Computed values

Crystal & Space group & System & Method & Remark & Surface energy [J/m^2] \\
\hline
(041) Ca$_{5}$Al$_{2}$Sb$_{6}$ surface & Pbam & - & DFT (r2SCAN) & - & 0.60 \\
(10$\bar{1}$) PbAs$_{2}$Te$_{4}$ surface & P2$_{1}$/m & - & r2SCAN+rVV10 & - & 0.27 \\
CdCr2Te3 & I-4m2 & (102) surface & r2SCAN+rVV10 & - & 0.37 \\
YTe$_{3}$ (yttrium tritelluride) & P2$_{1}$/m & (001) face & r2SCAN+rVV10 & - & 0.17 \\
(001) Y$_{2}$InN surface & Cmcm & - & DFT (r2SCAN) & - & 1.03 \\
(30$\bar{3}$1) MnCo$_{3}$ surface & P6$_{3}$/mmc & - & DFT (r2SCAN) & perhaps lowered by a distortion & 1.17 \\
(100) FeBe$_{2}$Si$_{3}$ surface & I4cm & no spin & DFT (r2SCAN) & - & 1.84 \\
(114) Ta$_{2}$W$_{3}$Si$_{10}$ surface & I4/mmm & - & DFT (r2SCAN) & - & 2.55 \\
(101) KNaSb$_{2}$Se$_{4}$ surface & P1 & - & r2SCAN+rVV10 & - & 0.27 \\
BaPt2Be2 & I4/mmm & (102) surface & DFT (r2SCAN) & - & 1.06 \\
WOF$_{4}$ (tungsten oxytetrafluoride) & I4 & (120) face & r2SCAN+rVV10 & - & 0.16 \\
(31$\bar{4}$2) La$_{9}$Ce$_{3}$N$_{13}$ surface & R3 & - & DFT (r2SCAN) & - & 0.73 \\
(0001) CdSnI$_{6}$ surface & R3 & - & r2SCAN+rVV10 & - & 0.11 \\
(11$\bar{2}$) Ca$_{5}$P$_{8}$ surface & C2/m & - & DFT (r2SCAN) & - & 0.81 \\
HgBeTe2 & Pna21 & (120) surface & r2SCAN+rVV10 & - & 0.35 \\
(111) Ga$_{4}$Sb$_{3}$As surface & P$\bar{4}$3m & - & r2SCAN+rVV10 & may be polar & 0.90 \\
BiGeTe3 & Cmc21 & (203) surface & r2SCAN+rVV10 & - & 0.36 \\
Al2GaInSb4 & #111 & (001) surface plane & r2SCAN+rVV10 & - & 0.88 \\
(100) Be$_{5}$CO$_{5}$ surface & Cm & - & DFT (r2SCAN) & - & 0.42 \\
(010) BONH$_{2}$ surface & P$\bar{1}$ & - & r2SCAN+rVV10 & - & 0.16 \\
(221) Bi$_{3}$IrO$_{7}$ surface & Cmcm & - & DFT (r2SCAN) & - & 0.70 \\
(101) Ca$_{2}$H$_{2}$Te surface & I4/mmm & - & DFT (r2SCAN) & perhaps lowered by a distortion & 0.59 \\
(1$\bar{1}$0) NaLiMo$_{2}$O$_{2}$Br$_{2}$F$_{8}$ surface & P$\bar{1}$ & - & r2SCAN+rVV10 & - & 0.20 \\
(210) Bi$_{2}$CdO$_{4}$ surface & P4$_{2}$/mbc & - & DFT (r2SCAN) & - & 0.47 \\
(11$\bar{2}$0) BiTe$_{4}$I surface & P3m1 & - & DFT (r2SCAN) & - & 0.35 \\
CaIn4Se7 & C2 & (100) surface & DFT (r2SCAN) & - & 0.41 \\
(100) CrHfSbO$_{6}$ surface & P2$_{1}$/c & - & r2SCAN+U & - & 1.56 \\
(001) NaZn$_{2}$AlTe$_{4}$ surface & I$\bar{4}$2m & - & r2SCAN+rVV10 & - & 0.42 \\
(121) KVCl$_{6}$ surface & I$\bar{4}$ & - & r2SCAN+rVV10 & - & 0.19 \\
(112) LuS$_{2}$ surface & P4/nmm & - & r2SCAN+rVV10 & perhaps lowered by a distortion & 0.76 \\
(10$\bar{1}$1) Zn$_{3}$Al$_{3}$N$_{5}$ surface & R3m & - & DFT (r2SCAN) & - & 1.70 \\
(20$\bar{1}$) Ge$_{3}$SiO$_{8}$ surface & C2/m & - & DFT (r2SCAN) & - & 1.18 \\